Computed values

Fm-3m NaCl(110)/P-4m2 AlGaAs2(100) [zincblende (110)] heterointerface, lattice match 4
functional: r²SCAN+rVV10 with HSE06 band edges
valence band discontinuity ΔE_v (positive if higher in NaCl): -4.32 eV
conduction band discontinuity ΔE_c (positive if higher in NaCl): 0.620 eV

F-43m InP(110)/Fm-3m Li2Se(110) heterointerface
functional: r²SCAN+rVV10 with HSE06 band edges
valence band discontinuity ΔE_v (positive if higher in InP): 1.06 eV
conduction band discontinuity ΔE_c (positive if higher in InP): -1.23 eV

P6_3mc GaN(10-10)/Fm-3m RbI(100) junction
functional: r²SCAN+rVV10
work of separation (WoS): 0.724 J m-2
shortest film–substrate distance: 2.81 Å
interface dipole potential: 1.60 eV

Im-3m Nb(110)/Fm-3m LiF(100) junction
functional: r²SCAN+rVV10
remark: this method failed a lab check: work of separation
work of separation (WoS): 0.494 J m-2